PBE+D3(BJ) gives Ti2Cl3I3 (No. 6) a largest atomic spin magnetic moment of 0.119 μ_B.

PBE predicts that a freestanding sheet of CrSiTe3 (chromium silicon telluride) (+3% equibiaxial in-plane strain) has a largest atomic spin magnetic moment of 3.116 μ_B, a strain energy E_s of 15.86 meV atom⁻¹ and a mean in-plane 2D stress (positive = tensile) of 1.994 N/m.

PBE gives EuIn2Si2 (No. 99) a largest atomic spin magnetic moment of 6.754 μ_B.

LDA gives Fe2HfTiO6 (No. 146) (under 4.5 GPa) a largest atomic spin magnetic moment of 0.000 μ_B.

PBE predicts that Nb2Ni3Ge (No. 194) has a largest atomic spin magnetic moment of 0.470 μ_B.

PBE+U gives SrMnSi2O7 (Cmcm) a largest atomic spin magnetic moment of 2.780 μ_B.

PBE+U gives Ca3LaCr2O8 (Amm2) a largest atomic spin magnetic moment of 2.830 μ_B.

r2SCAN+rVV10 predicts that Co2NiPtGe2Si2 (No. 25) has a largest atomic spin magnetic moment of 0.704 μ_B.

PBE predicts that MnMgOS (No. 8) (using the MnFeOS cell parameters) has a largest atomic spin magnetic moment of 4.255 μ_B.

PBE+U gives VSbO2F2 (No. 15) a largest atomic spin magnetic moment of 1.900 μ_B.

PBE gives Sc2Cr3Si5 (Ibam) a largest atomic spin magnetic moment of 0.000 μ_B.

LAK predicts that FePbGeTaO6 (F-43m) has a largest atomic spin magnetic moment of 4.196 μ_B.